Calculated properties

bcc iron; PBE; net magnetization 2.10 Bohr magnetons per atom [lab value: saturation moment per atom 2.22 μB (ground state)]
manganosite (manganese monoxide); PBEsol (remark: not the ground state); net magnetization 2.26 Bohr magnetons per atom